First-principles data

Q: What does DFT-r2SCAN give for CeNiGa2 (Cmmm)?
A: The density is 7.41 g/cm³, the energy above competing phases is -15 meV/atom, the cohesive energy is 4.22 eV/atom and the states at Fermi level is 0.79 per eV per atom.

Task: estimate the DFT-r2SCAN result for ZrPt2Cu (Pmmn).
Answer: bulk modulus 202 GPa

Task: estimate the DFT-r2SCAN result for the (0001) facet of alpha-Al4SiC4.
Answer: surface energy 1.1 J/m2

Task: estimate the the RPA on the bulk modulus (on r2SCAN's orbitals) result for CuHg2GaS4 (I-4).
Answer: bulk modulus by the RPA 72 GPa

Task: estimate the diffusion Monte Carlo on cohesion (with LDA's fixed nodes, against r2SCAN) result for MgP2 (Pna21).
Answer: correction by diffusion Monte Carlo to the cohesive energy -0.11 eV per atom

Q: What does r2SCAN+rVV10 give for KSc2F7 (Cmmm)?
A: The energy of formation is -4.1 eV/atom.

Q: What does DFT-r2SCAN give for the (011) facet of RbCaPS4 (P21/m)?
A: The surface energy is 0.2 J/m2.

Q: What does DFT-r2SCAN give for Ce3Fe2Ni7 (R-3m)?
A: The density is 8.88 g/cm³, the energy above competing phases is 39 meV/atom, the cohesive energy is 4.73 eV/atom and the states at Fermi level is 1.07 per eV per atom.